DFT results

Crystal	Case	Theory	Remark	Result
polar orthorhombic (Pca21) HfO2 with Sr on 3.12% of the cation sites, compensating vacancies on 1.56% of the O sites and uncompensated vacancies on 1.56% of the O sites	stress-free, one quasi-random Hf31SrO62 cell, uniform polarization reversal with oxygen crossing the cation planes, through Pbcm	HSE06 on r²SCAN+rVV10 geometries	-	theoretical band gap (at the transition state) 2.28 eV
antipolar orthorhombic (Pbca) ZrO2 with Ge on 3.12% of the cation sites and Sn on 3.12% of the cation sites	stress-free, one quasi-random Zr30GeSnO64 cell	r²SCAN+rVV10	not checked against measurements	theoretical band gap (counting any defect levels) 3.88 eV
polar Pca2₁ Hf0.5Zr0.5O2 with cation-site fractions of 6.25% Ge and 6.25% Ce	zero stress, single Hf14Zr14Ge2Ce2O64 SQS, homogeneous polarization switching via Pbcm, O ions crossing the cation planes	HSE06 on r²SCAN+rVV10 geometries	-	theoretical band gap (at the transition state) 3.89 eV
polar orthorhombic (Pca21) ZrO2 with Ce on 6.25% of the cation sites	clamped to the polar phase's (111) plane at +1% biaxial strain, in its own lowest orientation, one quasi-random Zr30Ce2O64 cell	r2SCAN	not checked against measurements	theoretical band gap (counting any defect levels) 2.29 eV
Pca21 HfO2 with N replacing 1.56% of the anions and F replacing 1.56% of the anions	uniform P → −P switching, O through the cation planes via Pbcm, unstressed Hf32O62NF cell	HSE06 on r²SCAN+rVV10 geometries	-	theoretical band gap (at the transition state) 5.43 eV
polar Pca2₁ ZrO2 with cation-site fractions of 6.25% La and 3.12% Mo	unstressed, one Zr29La2MoO64 SQS, uniform polarization inversion, polar → tetragonal → reversed polar	HSE06 on r²SCAN+rVV10 geometries	-	theoretical band gap (at the transition state) 3.57 eV
Sr-doped antipolar orthorhombic Pbca Hf0.75Zr0.25O2 with 3.12% Sr on the cation sites and 1.56% charge-compensating O vacancies on the O sites	σ = 0, single SQS configuration, Hf23Zr8SrO63	PBEsol	not checked against measurements	theoretical band gap (counting any defect levels) 4.00 eV
polar orthorhombic (Pca21) Hf0.5Zr0.5O2 with Ta on 12.5% of the cation sites and N on 6.25% of the anion sites	stress-free, one quasi-random Hf14Zr14Ta4O60N4 cell, uniform polarization reversal with oxygen crossing the cation planes, through Pbcm	HSE06 on r²SCAN+rVV10 geometries	-	theoretical band gap (at the transition state) 4.42 eV
polar orthorhombic (Pca21) ZrO2 with C on 1.56% of the anion sites and compensating vacancies on 1.56% of the O sites	uniform P → −P switching, O through the cation planes via Pbcm, unstressed Zr32CO62 cell	HSE06 on r²SCAN+rVV10 geometries	-	theoretical band gap (at the transition state) 2.59 eV
zinc blende AlN with Sr on 12.5% of the cation sites and Ge on 12.5% of the cation sites	stress-free, one quasi-random Al36Sr6Ge6N48 cell	HSE06 on r²SCAN+rVV10 geometries	this method missed its lab check	theoretical band gap (counting any defect levels) 2.95 eV
polar orthorhombic (Pca21) Hf0.5Zr0.5O2 with Sc on 12.5% of the cation sites and compensating vacancies on 3.12% of the O sites	(001) film at +2% biaxial strain, one quasi-random Hf14Zr14Sc4O62 cell, uniform polarization reversal with the polar and spacer layers swapping roles	HSE06 on r²SCAN+rVV10 geometries	-	theoretical band gap (at the transition state) 5.04 eV
polar o-ZrO2 with 12.5% of the cations replaced by Ho and 3.12% of the O sites left vacant as compensation	σ = 0, single SQS configuration, Zr28Ho4O62	HSE06 on r²SCAN+rVV10 geometries	not checked against measurements; a more distorted form of the stress-free polar phase is lower; 4f levels left out	theoretical band gap (counting any defect levels) 4.95 eV
monoclinic (P21/c) HfO2 with La on 12.5% of the cation sites and compensating vacancies on 3.12% of the O sites, with the dopants filling adjacent cation planes in turn, normal to the polar phase's a axis	stress-free, Hf28La4O62 cell	HSE06	not checked against measurements	theoretical band gap (counting any defect levels) 5.08 eV
polar orthorhombic (Pca21) HfO2 with Al on 6.25% of the cation sites, Gd on 6.25% of the cation sites and compensating vacancies on 3.12% of the O sites	stress-free, one quasi-random Hf28Al2Gd2O62 cell	HSE06	not checked against measurements; the polar phase is strongly distorted; 4f levels left out	theoretical band gap (counting any defect levels) 5.80 eV
bilayer MoSSe with the Se–Se interface (S–Mo–Se/Se–Mo–S) and AbA BcB stacking	biaxial strain ε = +2%, site order: bottom to top, uppercase = anion	HSE06 on r²SCAN+rVV10 geometries	not checked against measurements	theoretical band gap 1.39 eV
NaTaO3 (perovskite)	P21/c phase, (111) film, biaxial strain of -2%	DD-PBE0 on r²SCAN+rVV10 geometries	not checked against measurements	theoretical band gap 4.64 eV
TiO2 (anatase, 16 f.u.) with Sb on 1 of the Ti sites and N on 1 of the O sites	Pm-symmetry configuration, lowest in energy of those found, stress σ = 0	HSE06 on r²SCAN+rVV10 geometries	not checked against measurements	theoretical band gap 3.08 eV
Pca21 Hf0.5Zr0.5O2 with N replacing 1.56% of the anions and F replacing 1.56% of the anions	mechanically free, single SQS configuration Hf16Zr16O62NF, uniform polarization flip, spacer layers turn polar and polar layers turn into spacers	HSE06 on r²SCAN+rVV10 geometries	another path to the same state is lower	theoretical band gap (at the transition state) 5.50 eV
P21/c HfO2 co-doped with 6.25% Al on the cation sublattice and 3.12% H on the anion sublattice	σ = 0, single SQS configuration, Hf30Al2O62H2	r²SCAN+rVV10	not checked against measurements	theoretical band gap (counting any defect levels) 4.44 eV
polar orthorhombic (Pca21) ZrO2 with N on 3.12% of the anion sites and compensating vacancies on 1.56% of the O sites	(111) film at 0% biaxial strain, Zr32O61N2 cell, lowest unconstrained path found for polarization reversal in 32 formula units	HSE06 on r²SCAN+rVV10 geometries	-	theoretical band gap (at the transition state) 4.84 eV
ferroelectric Pca21-phase Hf0.5Zr0.5O2 with uncompensated V_O (3.12% of O sites)	(001)-oriented film at -2% epitaxial strain, biaxial, one Hf16Zr16O62 special quasirandom structure, uniform switching through the Pbcm phase, oxygen ions passing through the cation planes	HSE06 on r²SCAN+rVV10 geometries	-	theoretical band gap (at the transition state) 2.68 eV
(Be, Ge) co-doped layered hexagonal AlN with 12.5% Be and 12.5% Ge on the cation sites, layers held flat	σ = 0, single SQS configuration, Al36Be6Ge6N48	HSE06 on r²SCAN+rVV10 geometries	this method missed its lab check	theoretical band gap (counting any defect levels) 3.23 eV
Zn-doped rock-salt MgO (8 Zn replacing Mg in 16 formula units)	single SQS, zero stress, space group P1	HSE06 on r²SCAN+rVV10 geometries	not checked against measurements	theoretical band gap 3.94 eV
α-In2Se3-type Ga2SeTe2 monolayer ordered Se-Ga-Te-Ga-Te upward	relaxed from a polar start, tetrahedral metal below and octahedral metal above	HSE06 on r²SCAN+rVV10 geometries	not checked against measurements; rough, as the gap is nearly or fully closed; the polar form is unstable; another form is lower than the polar one	theoretical band gap 0.14 eV